bare Cu(111), reaction [C6H6N]* + CoCp(CO)2 → C5H5* + [C6H6N]Co(CO)2 (CoCp(CO)2 = dicarbonyl(cyclopentadienyl)cobalt) at a full inhibitor layer of aniline (bound by aniline → C6H6N* + ½ H2; 5.4 per nm²), less one molecule per cell,, 1.48 nm² cell, gas at 10 Pa / transition-state theory on optB88-vdW//r²SCAN+rVV10 (remark: not checked against measurements; a higher saddle may lie on the way; a lower path may exist; an inhibitor lifts off the surface, over an unknown barrier; from a constrained structure, not a true saddle; with estimated vibrations) / Arrhenius activation energy for reaction from the adsorbed state (250 °C): 2.69 eV / log10[k(250 °C)/s⁻¹] for the adsorbed precursor state reacting: -13.3 / base-10 logarithm of the reactive sticking coefficient, 250 °C: -25.9
a-HfO2 (6.7 OH/nm²), reaction O-H* + ZrCl4 → O-ZrCl3* + HCl at a full inhibitor layer of butanethiol (bound by BuSH + OH* → C4H9S* + H2O; 3.3 per nm²), less one molecule per cell,, 1.19 nm² supercell, gas pressure 10 Pa / transition-state theory on rev-vdW-DF2//r²SCAN+rVV10 (remark: not checked against measurements; an unconfirmed saddle; one patch of a glass that a learned potential made; with estimated vibrations) / Arrhenius activation energy for reaction from the adsorbed state (250 °C): 0.90 eV / log10[k(250 °C)/s⁻¹] for the adsorbed precursor state reacting: 4.5 / log kb (base 10, backward reaction, s⁻¹) at 250 °C: 12.6 / base-10 logarithm of the reactive sticking coefficient, 250 °C: -0.5
clean (0001) surface of ruthenium, reaction HfCl4 → HfCl3* + Cl* at a full inhibitor layer of 1-octanethiol (bound by OctSH → C8H17S* + ½ H2; 5.7 per nm²), less one molecule per cell,, 1.57 nm² supercell, gas pressure 10 Pa / transition-state theory on rev-vdW-DF2//r²SCAN+rVV10 (remark: not checked against measurements; from a constrained structure, not a true saddle; the reference layer relaxed to a lower form; the top may be a constrained point on the way into the layer; with estimated vibrations) / Arrhenius activation energy for reaction from the adsorbed state (250 °C): 1.50 eV / log10[k(250 °C)/s⁻¹] for the adsorbed precursor state reacting: -2.4 / log kb (base 10, backward reaction, s⁻¹) at 250 °C: -8.9 / base-10 logarithm of the reactive sticking coefficient, 250 °C: -16.9
amorphous SiO2 with 4.1 OH per nm², carrying the product of O-H* + Ru(acac)2(CO)2 → O-Ru(acac)(CO)2* + Hacac, reaction Ru(acac)(CO)2* + H2 → RuH(CO)2* + Hacac, 1.45 nm² supercell, gas pressure 10 Pa / transition-state theory on optB88-vdW//r²SCAN+rVV10 (remark: not checked against measurements; one patch of a glass that a learned potential made; the precursor's own reaction is doubtful; the slab has a lower form) / Arrhenius activation energy for reaction from the adsorbed state (250 °C): 0.80 eV / log10[k(250 °C)/s⁻¹] for the adsorbed precursor state reacting: 4.5 / log kb (base 10, backward reaction, s⁻¹) at 250 °C: 4.0 / Arrhenius desorption energy E_des of the gaseous product, T = 250 °C: 1.64 eV / log10 k in s⁻¹ for the product desorption step at 250 °C: 2.5 / base-10 logarithm of the reactive sticking coefficient, 250 °C: -7.3
clean TiN(100), reaction Co(CO)3(NO) → O* + C3CoNO3* at a full inhibitor layer of aniline (bound by aniline → C6H6N* + ½ H2; 4.5 per nm²), 1.78 nm² supercell, gas pressure 10 Pa / transition-state theory on r²SCAN+rVV10 (remark: not checked against measurements; with estimated vibrations) / Arrhenius activation energy for reaction from the adsorbed state (250 °C): 1.91 eV / log10 of the prefactor of the reaction from the adsorbed state in s⁻¹ at 250 °C: 10.6 / log10[k(250 °C)/s⁻¹] for the adsorbed precursor state reacting: -7.8 / log kb (base 10, backward reaction, s⁻¹) at 250 °C: -6.7 / base-10 logarithm of the reactive sticking coefficient, 250 °C: -22.7
clean (110) surface of tungsten, reaction LaCp3 → C15H14La* + H* (by C-H scission; LaCp3 = tris(cyclopentadienyl)lanthanum) at a full inhibitor layer of aniline (bound by aniline → C6H6N* + ½ H2; 2.7 per nm²), less one molecule per cell,, 1.48 nm² supercell, gas pressure 10 Pa / transition-state theory on r²SCAN+rVV10 (remark: not checked against measurements; with estimated vibrations) / Arrhenius activation energy for reaction from the adsorbed state (250 °C): 0.49 eV / log10 of the prefactor of the reaction from the adsorbed state in s⁻¹ at 250 °C: 13.1 / log10[k(250 °C)/s⁻¹] for the adsorbed precursor state reacting: 8.4 / log kb (base 10, backward reaction, s⁻¹) at 250 °C: 3.3 / base-10 logarithm of the reactive sticking coefficient, 250 °C: 0.0